Computed values

Compound  Space group  Case  expt.  Functional  Calculated electronic band gap [eV]
Rh2O3(II)-type diindium trioxide  -  ε_biax = +3% in the (010) plane, all other strains zero  unstrained In2O3 (Ia-3): band gap 2.6 eV  PBE0-1/3  3.63
Br1 Ca4 H1 N2  R-3m, no. 166  -  -  TASK  3.50
Au1 Ga1 S2  R-3m, no. 166  at the lattice parameters of AuAlS2  -  DD-r2SCANH  1.49
Mg3 Pb1 S1 Se2 Te1  Cm, no. 8  -  -  GW (G₀W₀@r2SCAN)  2.95